## hydroxylated (101) face of α-cristobalite SiO2 with 4.9 OH nm⁻² present as single silanols, band of the torsion of OH bonded to Si (mixed with the bend of OH bonded to Hf; one mode per cell) at the reacting site after the step O-Hf(C5H5)(NMe2)(OH)* + H2O → O-Hf(C5H5)(OH)2* + HNMe2 (earlier: HfCp(NMe2)3 binds at O-H and loses NMe2 as HNMe2, then H2O replaces the grafted group's NMe2 with OH, releasing HNMe2), in-plane cell area of 1.6 nm²
r2SCAN+rVV10 results
remark: such values missed their lab check in r2SCAN+rVV10; the product may have lower forms
harmonic wavenumber: 755 1/cm
harmonic freq. (deuterated, H → D): 533 1/cm

## a single W adatom on Ru(0001) with Ti in a quarter of its top layer
r2SCAN+rVV10 results
remark: the added element's arrangement is assumed
nearest Ru neighbor distance in the transition-state geometry of the most favorable hop: 2.22 angstrom
vertical distance above the clean surface's outermost atom at the saddle of the minimum-barrier hop: 1.63 angstrom
net atomic charge from Bader analysis at the saddle of the easiest hop: 0.15 e
abs(m_s) of the adatom from Hirshfeld partitioning, saddle point of the lowest-barrier hop: 0.00 μ_B

## a-In-Zn-O (cation ratio In:Zn = 2:1), In atom (bonded to 6 O; 2.87 Å from the defect) at an O vacancy with one H 3.1 Å away (charge -1; as H on metal; the missing O was bonded to 3 In; the metals nearest to the vacant site are In at 1.5 Å, In at 2.1 Å, In at 2.4 Å, Zn at 2.4 Å and In at 3.6 Å)
r2SCAN meta-GGA results
remark: such values missed their lab check, which had only other elements; a learned potential made the glass; it may ionize in a larger cell; metals trap two of the electrons, and in HSE06 such forms are almost never as stable as charge +1; includes a lasting rearrangement of the glass
¹¹⁵In quadrupole coupling C_Q (eQV_zz/h): -147 MHz
quadrupolar asymmetry: 0.68

## non-crystalline GeS2, reaction S-S + H2O → S-OH + H-S of one molecule with one S-S bond, at one 2.06 Å bond picked as typical, with the attacked S bonded to 1 S and 1 Ge, and the leaving S to 1 S and 1 Ge at an angle of 102° to the bond, before the molecule comes
r2SCAN+rVV10 results
remark: a learned potential made the glass
net Bader charge of the sulfur atom under attack: -0.32 e
QTAIM charge of the leaving S atom: -0.32 e

## pristine β-Si3N4(10-10), surface Si atom (bonded to 3 N, and to Cl of the adsorbate; 0.4 Å above the adsorbate-free surface's top heavy atom; Si-N 1.68 to 1.76 Å, Si-adsorbate Cl 2.05 Å) beside reacted SiCl4 (split into Cl2Si (on N) and 2 × Cl (on Si)), surface coverage 0.76 nm⁻²
r2SCAN on r2SCAN+rVV10 geometries results
remark: other products may be lower
ground-state Bader charge of Si: 3.04 e
Q_Bader of Si (final state, incl. core-hole charge): 2.87 e

## monoclinic HfO2, N–S complex (N_{O}–S_{O}), charge 0, spin 1/2, on the O site with 4 Hf at a mean 2.20 Å and the O site with 3 Hf at a mean 2.08 Å, about C1 symmetry, nucleus: Hf with 6 O at 2.04 to 2.25 Å and 1 N at 2.33 Å, 2.33 Å from the atom with the most spin
HSE06 hybrid DFT results
remark: this charge is never the stable one; the isotropic part lacks core polarization
isotropic hyperfine coupling constant of ¹⁷⁷Hf: 52.4 MHz
¹⁷⁷Hf dipolar HFC A_dip (A∥ = A_iso + 2A_dip): 8.02 MHz

## amorphous In-Ga-Zn oxide (In:Ga:Zn = 2:1:2), O atom (neighbours Zn at 1.96 Å (which has 4 O), Zn at 2.09 Å (4 O), In at 2.18 Å (5 O), In at 2.20 Å (5 O)), defect-free, quenched sample 5, 1 eV broadening, energy scale calibrated to ZnO's measured peak
LAK with a full core hole on r2SCAN geometries results
remark: such values missed their lab check; a learned potential made the glass
leading-edge position of the O K-edge XAS at σ_abs = 0.25 Mb: 531.52 eV
spectral centroid E_c of the oxygen K-edge absorption in the range 528 to 548 eV: 538.24 eV
photon energy of the 1st of 3 absorption maxima at the oxygen K edge: 533.5 eV
O K-edge photoabsorption peak location (no. 2 of 3): 535.5 eV
energy position of peak 3 of 3 in the O K-edge absorption spectrum: 539.4 eV

## wet acid-etch step hydrolysing the Sn-O bond of SnF3-OSi(OH)3, a cluster model of Sn silicate, with H3O⁺ in water, 1 M etchant, +3 explicit H2O, hydrolytic cleavage
ωB97M-V/SMD//B3LYP-D4 results
remark: this method missed its lab check; the metal has fewer neighbors than in many solids, so may react far more easily than its film; the metal may hold too few waters; ωB97M-V's barriers on metals are below measured ones; forms with a further bridge, which can be much lower, were left out
Gibbs free energy barrier at 25 °C (largest rise from the reactants or any preceding minimum): 46.7 kJ mol⁻¹
log10 of the pseudo-first-order Eyring rate constant per bond in s⁻¹ at 25 °C and 1 mol/L etchant: 4.6

## cubic SrTiO3 in No. 221, Re substituting for Sr
r2SCAN with HSE06 band edges results
remark: spin-orbit coupling matters here, and is left out; less sure for a partly filled d or f shell; the host's gap is unsure
E(2+/+) - E_VBM: 2.86 eV
E_CBM - E(2+/+): 0.47 eV

## reaction Cu(Me-amd)* → Cu(CH3NC(CH3)NCH2)* + H* on Al-terminated θ-CuAl2(001) precovered with 16.4 H per nm², 1.46 nm² cell, Me-amd: N,N'-dimethylacetamidinate
harmonic transition-state theory on rev-vdW-DF2 results
remark: this method missed its lab check on clean surfaces' barriers; the surface itself rearranges; the layer rearranges into a higher form than its reference, and a lower one may exist; an adsorbed state may be short-lived; it may split as it lands; the barrier may be too high, as the path starts above the reactants' lowest state; the search may have missed a lower arrangement of the layer; may include a further rebuilding of the surface; may be too fast, as any rise to the separated fragments isn't counted
log10 of the rate constant of the forward reaction in s⁻¹ at 200 °C: -0.9
log10 of the rate constant of the forward reaction in s⁻¹ at 300 °C: 1.4
log10 of the rate constant of the forward reaction in s⁻¹ at 400 °C: 3.0

## low-density a-InGaZnO4 model with ρ = 5.53 g·cm⁻³, O atom (bonded to 2 In and 1 Zn; 2.82 Å from the defect) at an O vacancy with one H 2.6 Å away (charge -1; as H on metal; the missing O was bonded to 2 In and 1 Zn; the metals nearest to the vacant site are In at 1.5 Å, In at 1.9 Å, Zn at 3.3 Å, Zn at 3.4 Å and Zn at 3.5 Å)
r2SCAN meta-GGA results
remark: not checked against measurements; a learned potential made the glass; the structure isn't a minimum in HSE06; metals trap two of the electrons, and in HSE06 such forms are almost never as stable as charge +1; without the cell's charged background, about 0.2 eV higher per unit of positive charge; with the core hole its sign may differ
initial-state O 1s core-level shift (CLS) from the mean O binding energy in the defect-free film: -0.32 eV
initial-state contribution to the O 1s binding energy shift, referenced to the same atom with no defect present: 0.09 eV

## Ni segregant at the N-terminated Mo(110)/TiN(111) coincidence interface, 1 solute per 0.98 nm², 14:13 surface unit cell match, twist angle 0.8°, TiN strain 0.2% and -2.7%
r2SCAN meta-GGA results
remark: not checked against measurements; an idealized interface, with no sites tried inside the TiN; the fracture surfaces are metastable
free-surface segregation energy, solute on the TiN fracture surface, referenced to a substitutional site in bulk molybdenum (negative if bound): -1.30 eV